{"formula": "Gd₂B₃C₂", "sg": "Cmmm, orthorhombic", "case": "+1.5% [001] uniaxial strain, lateral dimensions fixed", "xc": "r²SCAN", "DOS near E_F (about ±0.2 eV) [states/eV per atom]": 0.258, "spin polarization ratio near the Fermi energy [%]": 4.79, "highest spin moment of any atom [Bohr magnetons]": 6.846}